Computed values

With BEEF-vdW, we obtain for Y replacing La (Y(La)) in La2Cu3Ga4Al (P-4m2, no. 115) (substitution level 1/8) an average DOS within approximately ±0.4 eV of the Fermi level of 0.468 states/eV per atom.
Calculations on niobium diphosphide(010) (C2/m, no. 12) (film 9.7 angstroms in thickness) with DFT-PBEsol yield an E_vac − EF of 4.47 eV.
With DFT-PBEsol, we obtain for the (010) surface of RbTlCdSe2 (C2/m) (8.8 Å film) an ionization energy of 4.13 eV.
Calculations on Sc19NbGe12 (P312) with DFT-PBEsol (remark: doubtful: the average over energy may be far from the value at the Fermi level itself, and can even change the other way) yield an average DOS within approximately ±0.4 eV of the Fermi level of 0.709 states/eV per atom.
With DFT-r2SCAN, we obtain for a neutral C interstitial in Ag5Al7 (Pm) (24-atom cell) an average DOS within approximately ±0.4 eV of the Fermi level of 0.276 states/eV per atom.
With sX-LDA, we obtain for ytterbium(II) bromide(001) (Pnnm, no. 58) (film 10.6 angstroms in thickness) (remark: 4f levels left out) a computed min. direct gap of 4.945 eV.
Calculations on Se replacing Br (Se(Br)) in K4OBr2 (I4/mmm, no. 139) (substitution level 1/10) with DFT-PBEsol yield a total spin moment ms of the cell of 1 μB and a largest atomic spin magnetic moment of 0.199 μB.
Calculations on CuBiSF2(110) (Cmcm, no. 63) (film 11.0 angstroms in thickness) with HISS+SOC yield a computed min. direct gap of 3.610 eV.